freestanding (110)-oriented tetragonal HfO2 (P42/nmc) thin film with a thickness of 4 cation layers, Miller indices refer to a 3.6 × 3.6 × 5.2 Å cell, 2 O per 26 Å² cell on each surface replaced by 2 F each | r²SCAN+rVV10 (remark: not checked against measurements; the film left that phase as it relaxed, and what it became depends on the search) | effective coordination number in cation layer 1 from the surface, averaged over both faces: 6.9 | effective coordination number in cation layer 2 from the surface, averaged over both faces: 6.8
freestanding GaN thin film with (110) surfaces and 16 cation layers derived from the Fm-3m rocksalt structure, uncovered surfaces | r²SCAN+rVV10 (remark: not checked against measurements) | effective coordination number in cation layer 1 from the surface, averaged over both faces: 2.9 | effective coordination number in cation layer 2 from the surface, averaged over both faces: 4.0 | effective coordination number in cation layer 3 from the surface, averaged over both faces: 4.0 | effective coordination number in cation layer 4 from the surface, averaged over both faces: 4.2 | effective coordination number in cation layer 5 from the surface, averaged over both faces: 5.6 | effective coordination number in cation layer 6 from the surface, averaged over both faces: 6.0
unsupported 6-cation-layer (010) slab cleaved from ferroelectric o-Hf0.5Zr0.5O2 (Pca21), polar c axis, layer-by-layer Hf/Zr ordering, 2 adsorbed H2O per face per 27 Å² surface unit cell | r²SCAN+rVV10 (remark: not checked against measurements) | effective coordination number in cation layer 1 from the surface, averaged over both faces: 6.8 | effective coordination number in cation layer 2 from the surface, averaged over both faces: 6.8 | effective coordination number in cation layer 3 from the surface, averaged over both faces: 6.8
unsupported 8-cation-layer (011) slab cleaved from ferroelectric o-ZrO2 (Pca21), polar axis along c, 3 HCl adsorbed on each surface per 38 Å² cell | r²SCAN+rVV10 (remark: not checked against measurements; it may have no barrier to the lower form; only metastable) | effective coordination number in cation layer 1, counted from the positively polarized surface: 6.5 | effective coordination number in cation layer 2, counted from the positively polarized surface: 6.8 | effective coordination number in cation layer 3, counted from the positively polarized surface: 6.4 | effective coordination number in cation layer 4, counted from the positively polarized surface: 6.2 | effective coordination number in cation layer 5, counted from the positively polarized surface: 6.3 | effective coordination number in cation layer 6, counted from the positively polarized surface: 6.7
a free-standing (11-20) film of 6 cation layers cut from α (corundum, R-3c) Ga2O3, indexed on a 5.0 × 5.0 × 13.4 Å cell, bare | r²SCAN+rVV10 (remark: not checked against measurements) | effective coordination number in cation layer 1 from the surface, averaged over both faces: 4.3 | effective coordination number in cation layer 2 from the surface, averaged over both faces: 5.4 | effective coordination number in cation layer 3 from the surface, averaged over both faces: 5.7
free-standing wz-AlN(0001) (bulk space group P6_3mc, thickness of 6 cation layers), 3 each of F⁻ and H⁺ adsorbed on the positive and negative surfaces, respectively, per 2×2 cell of 33 Å² | r²SCAN+rVV10 (remark: not checked against measurements) | effective coordination number in cation layer 1, counted from the positively polarized surface: 3.8 | effective coordination number in cation layer 2, counted from the positively polarized surface: 4.0 | effective coordination number in cation layer 3, counted from the positively polarized surface: 4.0 | effective coordination number in cation layer 4, counted from the positively polarized surface: 4.0 | effective coordination number in cation layer 5, counted from the positively polarized surface: 4.0 | effective coordination number in cation layer 6, counted from the positively polarized surface: 3.9
free-standing α-Al2O3(0001) thin film (corundum, R-3c, 8 cation layers), indexed to lattice parameters 4.8, 4.8 and 13.0 Å, peroxo groups on both faces, from 1 added O per 20 Å² cell on each | r²SCAN+rVV10 (remark: not checked against measurements) | effective coordination number in cation layer 1 from the surface, averaged over both faces: 4.8 | effective coordination number in cation layer 2 from the surface, averaged over both faces: 5.9 | effective coordination number in cation layer 3 from the surface, averaged over both faces: 5.8 | effective coordination number in cation layer 4 from the surface, averaged over both faces: 5.8
freestanding (111)-oriented cubic fluorite CeO2 (Fm-3m) film 5 cation layers thick, after adsorption of 3 H2O per 51 Å² on each of the two surfaces | r²SCAN+rVV10 (remark: not checked against measurements; sensitive to the arrangement of H) | effective coordination number (ECoN) of cation layer 1 from the higher-vacuum-level surface: 7.3 | effective coordination number (ECoN) of cation layer 2 from the higher-vacuum-level surface: 8.0 | effective coordination number (ECoN) of cation layer 3 from the higher-vacuum-level surface: 8.0 | effective coordination number (ECoN) of cation layer 4 from the higher-vacuum-level surface: 8.0 | effective coordination number (ECoN) of cation layer 5 from the higher-vacuum-level surface: 7.2